1. Na3ClI2 (#164), (0001) plane strained biaxially by -1.5%: SevenNet-0 (machine-learned potential) strain-induced change in total energy 1.316 meV/atom, average in-plane stress (tensile positive) -0.468 GPa
2. Eu2Pt2Sn (P4/mbm): PBE+U atomic volume 24.9 Å³ per atom
3. SrRuO3 (I4/mcm): SCAN density of states within about 0.2 eV of the Fermi energy 0.248 states/eV per atom, degree of spin polarisation around E_F -98.12 %, largest local magnetic moment (spin contribution) 1.390 μB [experiment: SrRuO3 (perovskite, Pnma): ordered moment = 1.4 μB (for Ru, neutron diffraction)]
4. Cs2Ni2Cl3I3 (Cm): CHGNet 0.3.0+D3(BJ) (machine-learned potential) (remark: doubtful) atomic volume 31.5 Å³ per atom
5. In4Sb3P (#215): r2SCAN+D3(BJ) (remark: doubtful: it includes the strain energy of another functional's geometry) ΔH_f -0.21 eV atom⁻¹
6. SiGe5N8 (#82), (001) plane strained biaxially by +2%: DFT-PBE electron band mass 0.23 m₀
7. PbSiGe2 (#25), +3% uniaxial strain parallel to [100]: LAK strain-induced change in total energy 6.758 meV/atom, tension-positive uniaxial stress 2.584 GPa
8. ScYO3 (R3c): PW91 (remark: doubtful) m_h* (harmonic average over directions) 1.855 m₀
9. Hf3Zr3SiC2N3 (#8): MS2 calculated band gap E_g 0.00 eV
10. PdNi7Ge4Si4 (#6): MACE-MPA-0 (machine-learned potential) atomic volume 13.2 Å³ per atom
11. LiInCo2O4 (C2/m): RPBE density of states within about 0.2 eV of the Fermi energy 0.327 states/eV per atom, degree of spin polarisation around E_F -98.83 %, largest local magnetic moment (spin contribution) 2.545 μB
12. chalcopyrite AgAlTe2, +3% uniaxial strain parallel to [100]: DFT (LDA) (remark: without LO-TO splitting) highest optical phonon frequency at Γ 313 1/cm